First-principles data

OFR2 run on tetragonal Ru3ZnSiGe (I4/mmm) finished: density of electronic states g(E) within roughly 0.4 eV on either side of the Fermi level = 0.612 states/eV per atom
HSE06 hybrid DFT run on Ta2CoNi3 (R-3m) finished: density of electronic states g(E) within roughly 0.4 eV on either side of the Fermi level = 0.770 states/eV per atom, G_VRH = 106.6 GPa, Hill-averaged Young's modulus = 280.1 GPa, highest Gamma-point phonon wavenumber of the calculated cell = 410.2 cm-1, VRH Poisson's ratio = 0.313, speed of sound (longitudinal, polycrystalline) = 5.451 km/s
DFT (PBEsol) run on L10 MnPd, under uniaxial strain of -2.25% in the [110] direction, other dimensions fixed finished: density of electronic states g(E) within roughly 0.4 eV on either side of the Fermi level = 0.548 states/eV per atom, highest Gamma-point phonon wavenumber of the calculated cell = 238.8 cm-1, largest on-site spin moment = 3.783 μ_B, E_strain = 6.487 meV atom⁻¹, uniaxial stress (tension positive) = -6.649 GPa [measured: unstrained MnPd (CuAuI type, P4/mmm): ordered moment = 4.4 μB (for Mn, 298 K, neutron diffraction)]
optB86b-vdW run on Sr2NiAgSi6 (Amm2) finished: density of electronic states g(E) within roughly 0.4 eV on either side of the Fermi level = 0.317 states/eV per atom
DFT (PBEsol) run on orthorhombic Ga4NP2As (Pmm2) finished: density of electronic states g(E) within roughly 0.4 eV on either side of the Fermi level = 0.031 states/eV per atom, highest Gamma-point phonon wavenumber of the calculated cell = 544.9 cm-1
r2SCAN meta-GGA run on hexagonal Ta2ZrN3 (P63/mmc) finished: density of electronic states g(E) within roughly 0.4 eV on either side of the Fermi level = 0.354 states/eV per atom
TM run on monoclinic LaGdY2Bi2 (C2/m) finished: density of electronic states g(E) within roughly 0.4 eV on either side of the Fermi level = 0.934 states/eV per atom, spin polarization near EF = -8.11 %, largest on-site spin moment = 6.968 μ_B
DFT (PBEsol) run on orthorhombic Ta5WLi4 (Cmmm) finished: density of electronic states g(E) within roughly 0.4 eV on either side of the Fermi level = 0.749 states/eV per atom, G_VRH = 36.84 GPa, Hill-averaged Young's modulus = 94.32 GPa, highest Gamma-point phonon wavenumber of the calculated cell = 415.1 cm-1, Ta3Li2–W3Li2 mixing energy (I4/mmm endmembers as reference) = -41.67 meV atom⁻¹, VRH Poisson's ratio = 0.280
r2SCAN meta-GGA run on TiCuGa2 (C2/m) finished: density of electronic states g(E) within roughly 0.4 eV on either side of the Fermi level = 0.401 states/eV per atom, highest Gamma-point phonon wavenumber of the calculated cell = 304.1 cm-1
vdW-DF3-opt1 run on monoclinic Y2PTe (C2/m) finished: density of electronic states g(E) within roughly 0.4 eV on either side of the Fermi level = 0.354 states/eV per atom
DFT-LDA run on tetragonal ordered Hf2.5Zr0.5Rh2Cu (I4/mmm) finished: density of electronic states g(E) within roughly 0.4 eV on either side of the Fermi level = 0.797 states/eV per atom
SCAN run on TiTaMo3 (Fmm2) finished: density of electronic states g(E) within roughly 0.4 eV on either side of the Fermi level = 0.848 states/eV per atom
DFT (PBEsol) run on Ti2Ni5Pd (I4/mmm) finished: density of electronic states g(E) within roughly 0.4 eV on either side of the Fermi level = 0.798 states/eV per atom, G_VRH = 106.5 GPa, Hill-averaged Young's modulus = 273.9 GPa, highest Gamma-point phonon wavenumber of the calculated cell = 297.2 cm-1, TiNi3–TiPd3 mixing energy (Pm-3m endmembers as reference) = 32.85 meV atom⁻¹, VRH Poisson's ratio = 0.286
DFT (PBEsol) run on triclinic TaHfC (P-1) (remark: doubtful: the cell's symmetry or starting geometry may have kept it from a lower structure) finished: density of electronic states g(E) within roughly 0.4 eV on either side of the Fermi level = 0.661 states/eV per atom, highest Gamma-point phonon wavenumber of the calculated cell = 654.5 cm-1
r²SCAN+SOC run on trigonal Ta3Ge2Sn (P3m1) finished: density of electronic states g(E) within roughly 0.4 eV on either side of the Fermi level = 0.610 states/eV per atom
DFT (PBEsol) run on monoclinic YNbSe4 (C2/c), +1% equibiaxial strain in (010) finished: density of electronic states g(E) within roughly 0.4 eV on either side of the Fermi level = 0.171 states/eV per atom, E_strain = 1.730 meV atom⁻¹, average in-plane stress (σxx + σyy)/2 (tensile > 0) = 1.159 GPa
r2SCAN meta-GGA run on tetragonal CuSnAs2 (I-42d) finished: density of electronic states g(E) within roughly 0.4 eV on either side of the Fermi level = 0.451 states/eV per atom, highest Gamma-point phonon wavenumber of the calculated cell = 234.2 cm-1
LDA (VWN) run on CdMnSn (P4/nmm) (remark: not the ground state) finished: density of electronic states g(E) within roughly 0.4 eV on either side of the Fermi level = 0.768 states/eV per atom, largest on-site spin moment = 3.352 μ_B
BEEF-vdW run on tetragonal Y2CuAgC (P4/mmm) finished: density of electronic states g(E) within roughly 0.4 eV on either side of the Fermi level = 0.688 states/eV per atom
rVV10 run on CoRhO4 (P2/m) finished: density of electronic states g(E) within roughly 0.4 eV on either side of the Fermi level = 0.880 states/eV per atom, spin polarization near EF = -21.37 %, largest on-site spin moment = 0.466 μ_B
SCAN+rVV10 run on trigonal Mo3AlCN (P-3m1) finished: density of electronic states g(E) within roughly 0.4 eV on either side of the Fermi level = 0.733 states/eV per atom
HISS+SOC run on tetragonal La2ScRhZn2 (I4/mmm) finished: density of electronic states g(E) within roughly 0.4 eV on either side of the Fermi level = 0.674 states/eV per atom
r²SCAN+D3(BJ) run on orthorhombic Ti2TaAl9 (Fmmm) finished: density of electronic states g(E) within roughly 0.4 eV on either side of the Fermi level = 0.322 states/eV per atom
HSE12s run on monoclinic ScHfGe4 (Pm) finished: density of electronic states g(E) within roughly 0.4 eV on either side of the Fermi level = 0.249 states/eV per atom
optB88-vdW+SOC run on monoclinic Mn3CrAl2B4 (Cm) finished: density of electronic states g(E) within roughly 0.4 eV on either side of the Fermi level = 0.578 states/eV per atom, largest on-site spin moment = 0.090 μ_B, magnitude of the largest atomic orbital magnetic moment = 0.003 μ_B
HSE12s run on trigonal Ta2ZrSi3C6 (P3m1) finished: density of electronic states g(E) within roughly 0.4 eV on either side of the Fermi level = 0.267 states/eV per atom
optB86b-vdW run on monoclinic Ca2O2BrCl2 (C2/m) finished: density of electronic states g(E) within roughly 0.4 eV on either side of the Fermi level = 0.345 states/eV per atom
r2SCAN meta-GGA run on tetragonal Nb2Ni3RhAl6 (I4mm), at a pressure of 10 GPa finished: density of electronic states g(E) within roughly 0.4 eV on either side of the Fermi level = 0.431 states/eV per atom
DFT (PBEsol) run on rhombohedral In6TeS12 (R-3) (remark: doubtful) finished: density of electronic states g(E) within roughly 0.4 eV on either side of the Fermi level = 0.114 states/eV per atom
r²SCAN+SOC run on monoclinic LuWO4 (P2/c), at a pressure of 10 GPa finished: density of electronic states g(E) within roughly 0.4 eV on either side of the Fermi level = 0.414 states/eV per atom
HISS run on tetragonal RhCdAuZn3 (I4/mmm) finished: density of electronic states g(E) within roughly 0.4 eV on either side of the Fermi level = 0.202 states/eV per atom, RhAu2Zn3–RhCd2Zn3 mixing energy (P4/mmm endmembers as reference) = -27.02 meV atom⁻¹
mTASK run on tetragonal Zr3V3C5N (P4/mmm), lattice fixed to that of Ti3V3C5N finished: density of electronic states g(E) within roughly 0.4 eV on either side of the Fermi level = 0.393 states/eV per atom